Calculated properties

Compound & Space group & Method & V/N [Å³/atom] \\
\hline
CrAg₃S₄ & No. 215 & PET-OMat-S (machine-learned potential) & 27.7 \\